Calculated properties

AuB₅Pt₈ (space group C2/m, #12) by r2SCAN → interband ε_2 averaged over 800–2500 nm 36
Ca3AuZn8 (space group R3m) by r2SCAN → interband ε_2 averaged over 800–2500 nm 57
Cr₂GaW (space group P4/mmm, #123) by r2SCAN → interband ε_2 averaged over 800–2500 nm 20
P₂SSc₆Se₃ (space group C2/m, #12) by r2SCAN → interband ε_2 averaged over 800–2500 nm 8.6
CuSe₂Zr₆ (space group P-62m, #189) by r2SCAN → interband ε_2 averaged over 800–2500 nm 41
Ni7Si8 (space group P2/m) by r2SCAN → interband ε_2 averaged over 800–2500 nm 31
GeRh₃Y₂ (space group P6₃/mmc, #194) by r2SCAN → interband ε_2 averaged over 800–2500 nm 40
CNi₂SiY₂ (space group Immm, #71) by r2SCAN → interband ε_2 averaged over 800–2500 nm 19
MnSc₂Si₃ (space group P6₃/mmc, #194) by r2SCAN → interband ε_2 averaged over 800–2500 nm 37
IrMn₂O₉Sr₃ (space group P-3m1, #164) by r²SCAN+U → interband ε_2 averaged over 800–2500 nm 5.7
C14 Fe₂Hf by r2SCAN → interband ε_2 averaged over 800–2500 nm 38
Ba2CaIr (space group Immm) by r²SCAN+rVV10 → interband ε_2 averaged over 800–2500 nm 19
Ca₃RhSi₃ (space group Cmcm, #63) by r2SCAN → interband ε_2 averaged over 800–2500 nm 17
Al₃IrNiPtZr₃ (space group P-6, #174) by r2SCAN → interband ε_2 averaged over 800–2500 nm 29
Y2MgFeC (space group P4/mmm) by r2SCAN → interband ε_2 averaged over 800–2500 nm 21
V4Ge2C (space group Pbam) by r2SCAN → interband ε_2 averaged over 800–2500 nm 36
C₃Sc₃W (space group Cmcm, #63) by r2SCAN → interband ε_2 averaged over 800–2500 nm 14
AuCuHf₄ (space group P4/mmm, #123) by r2SCAN → interband ε_2 averaged over 800–2500 nm 38
ZrVSn (space group I4/mmm) by r2SCAN → interband ε_2 averaged over 800–2500 nm 26
PdRhSn₆ (space group C2/m, #12) by r2SCAN → interband ε_2 averaged over 800–2500 nm 65
Pd2Pt5Ag (space group Pbam) by r2SCAN → interband ε_2 averaged over 800–2500 nm 72
In₅Ru₆Ta (space group Cmmm, #65) by r2SCAN → interband ε_2 averaged over 800–2500 nm 17
LaMgPt2Si2 (space group P-3m1) by r2SCAN → interband ε_2 averaged over 800–2500 nm 22
CdPd₂Yb₂ (space group P4/mbm, #127) by r2SCAN → interband ε_2 averaged over 800–2500 nm 52
Rh4Si3As (space group Pm) by r2SCAN → interband ε_2 averaged over 800–2500 nm 7.7
BaCoRuAs2 (space group I-4m2) by r2SCAN → interband ε_2 averaged over 800–2500 nm 18
Te₄TiZr (space group C2/m, #12) by r²SCAN+rVV10 → interband ε_2 averaged over 800–2500 nm 19
GeMn₃Rh₄ (space group I4/mmm, #139) by r2SCAN → interband ε_2 averaged over 800–2500 nm 28
Ba3MgGa4 (space group Pmmn) by r2SCAN → interband ε_2 averaged over 800–2500 nm 24
La2MgPd3As4 (space group P-4m2) by r2SCAN → interband ε_2 averaged over 800–2500 nm 17
YInAl (space group P-6m2) by r2SCAN → interband ε_2 averaged over 800–2500 nm 24
Ge₄PtRh (space group C2/c, #15) by r2SCAN → interband ε_2 averaged over 800–2500 nm 32